| Formula | Symmetry | Method | D(E) averaged from about 0.2 eV below to about 0.2 eV above E<sub>F</sub> [states/eV per atom] | Mean Fermi speed [10⁵ m/s] |
|---|---|---|---|---|
| V2IrC | R3m | hybrid DFT (HSE06) | 0.260 | 4.778 |